Calculated properties

crystal  symmetry  case  theory  calculated minimum direct band gap [eV]
Bi2O2Se  #139  +3.6% shear strain between [100] and [001]  WC  1.304
TiGe2O6  #162  -  r²SCANh  3.818